transition-state theory on r2SCAN+rVV10 gives the reaction O-H* + O-InMe2* → (O)2InMe* + CH4 (later ligand exchange; following O-H* + InMe3 → O-InMe2* + CH4; the grafted In is bonded to one O and one OH of the surface) on hydroxylated monoclinic-phase HfO2(-111) at 2.3 terminal plus 2.3 bridging OH per nm² (1.31 nm² cell) (remark: this method missed its lab check on barriers) a log10 of the rate constant of crossing the barrier in s⁻¹ (100 °C) of -6.6, a log10 of the rate constant of crossing the barrier in s⁻¹ (200 °C) of -2.5, a log10 of the rate constant of crossing the barrier in s⁻¹ (300 °C) of 0.3 and a log10 of the rate constant of crossing the barrier in s⁻¹ (400 °C) of 2.2. transition-state theory on RPBE//r2SCAN+rVV10 predicts that the etch step (*N)2(*NH)Ti(NH2) + HF(g) + H2O(g) → (*N)2(*NH)TiF + H2O(g) + NH3(g) (HF replacing NH2, with H2O as the proton's relay; Ti in place of the reacting Si atom) on NH2/NH-terminated β-Si3N4(0001) (6.0 NH2/nm², 6.0 NH/nm²) (1.50 nm² cell) (remark: r2SCAN+rVV10 missed its lab check on barriers; a higher saddle may lie on the way; a proton is already shared or passed in the adsorbed state) has a log10 of the rate constant of crossing the barrier in s⁻¹ (from the adsorbed state, 25 °C) of 10.9, a log10 of the rate constant of crossing the barrier in s⁻¹ (from the adsorbed state, 250 °C) of 11.6 and a log10 of the rate constant of crossing the barrier in s⁻¹ (from the adsorbed state, 600 °C) of 12.0. transition-state theory on HSE06-D3(BJ)//r2SCAN+rVV10 gives the reaction O-H* + (O)2Ti(OiPr)2* → (O)3Ti(OiPr)* + iPrOH (later ligand exchange; following O-H* + Ti(OiPr)4 → O-Ti(OiPr)3* + iPrOH and then O-H* + O-Ti(OiPr)3* → (O)2Ti(OiPr)2* + iPrOH; the grafted Ti is bonded to two O and one OH of the surface) on hydroxylated α-Al2O3(0001), with 15.3 bridging OH per nm² (1.37 nm² cell) (remark: r2SCAN+rVV10 missed its lab check on barriers; the products lie above the transition state) a log10 of the rate constant of crossing the barrier in s⁻¹ (from the start of the path, 100 °C) of 9.0, a log10 of the rate constant of crossing the barrier in s⁻¹ (from the start of the path, 200 °C) of 9.8, a log10 of the rate constant of crossing the barrier in s⁻¹ (from the start of the path, 300 °C) of 10.4 and a log10 of the rate constant of crossing the barrier in s⁻¹ (from the start of the path, 400 °C) of 10.7. transition-state theory on RPBE//r2SCAN+rVV10 predicts that the reaction CH3* + H* → CH4(g) (recombinative desorption) at a threefold atom at the trench's edge and the dimer atom that it bears (In-CH3 and As-H) on otherwise clean InAs(001) with the β2(2×4) reconstruction (2.96 nm² cell) (remark: r2SCAN+rVV10 missed its lab check on barriers; a higher saddle may lie on the way) has a log10 of the rate constant of crossing the barrier in s⁻¹ (400 °C) of 1.9, a log10 of the rate constant of crossing the barrier in s⁻¹ (550 °C) of 3.9 and a log10 of the rate constant of crossing the barrier in s⁻¹ (700 °C) of 5.4. transition-state theory on HSE06-D3(BJ)//r2SCAN+rVV10 gives the reaction Al(CH3)3(g) → Al(CH3)2* + CH3* (dissociative adsorption; Al(CH3)2 goes to the Ga atom and CH3 to the As atom) at two top atoms that face each other across a trough (bare Ga and bare As) on bare GaAs(110) (1.35 nm² cell) (remark: r2SCAN+rVV10 missed its lab check on barriers) a log10 of the rate constant of crossing the barrier in s⁻¹ (from the adsorbed state, 400 °C) of -4.6, a log10 of the rate constant of crossing the barrier in s⁻¹ (from the adsorbed state, 550 °C) of -1.3 and a log10 of the rate constant of crossing the barrier in s⁻¹ (from the adsorbed state, 700 °C) of 1.0. transition-state theory on rev-vdW-DF2//r2SCAN+rVV10 predicts that the etch step *NiBr + *Br → NiBr2(g) (the Ni is an adatom, and takes Br from the terrace) on (111) surface of nickel carrying 1.2 Br per nm² on the terrace (0.83 nm² cell) (remark: not checked against measurements; a higher saddle may lie on the way; the products lie above the transition state) has a log10 of the rate constant of crossing the barrier in s⁻¹ (25 °C) of 11.5, a log10 of the rate constant of crossing the barrier in s⁻¹ (250 °C) of 11.9 and a log10 of the rate constant of crossing the barrier in s⁻¹ (600 °C) of 12.2. transition-state theory on rev-vdW-DF2//r2SCAN+rVV10 predicts that the reaction OH* + NH3 → NH2* + H2O (surface group's replacement) on (101) face of α-cristobalite (SiO2) bearing 4.9 single silanols (≡Si–OH) per square nanometre (1.63 nm² cell) (remark: not checked against measurements; a higher saddle may lie on the way) has a log10 of the rate constant of crossing the barrier in s⁻¹ (from the adsorbed state, 300 °C) of -3.1 and a log10 of the rate constant of crossing the barrier in s⁻¹ (from the adsorbed state, 400 °C) of -1.0. transition-state theory on r2SCAN+rVV10 gives the reaction B(C2H5)3(g) + H* → B(C2H5)2* + C2H6(g) (exchange with a surface group; the molecule's C atom bonds to the surface group's H atom, and the rest of the molecule stays on the surface) at a surface N adatom on H-covered InN(0001) surface with (2×2) periodicity and N adatoms (1.30 nm² cell) (remark: not checked against measurements) a log10 of the rate constant of crossing the barrier in s⁻¹ (from the adsorbed state, 400 °C) of -0.1, a log10 of the rate constant of crossing the barrier in s⁻¹ (from the adsorbed state, 550 °C) of 2.4 and a log10 of the rate constant of crossing the barrier in s⁻¹ (from the adsorbed state, 700 °C) of 4.1.